Simulation summary

With r2SCAN, we obtain for Cl at a vacancy trap on the Si sublattice of cobalt monosilicide (CoSi) (P213, no. 198) (remark: not checked against measurements; the small cell strains the interstitial, raising its energy) a log₁₀ c_v for 50% Cl trapping at 100 °C (c_v in vacancies per host atom) of -93.7, a log₁₀ c_v for 50% Cl trapping at 400 °C (c_v in vacancies per host atom) of -52.1 and a log₁₀ c_v for 50% Cl trapping at 800 °C (c_v in vacancies per host atom) of -32.9.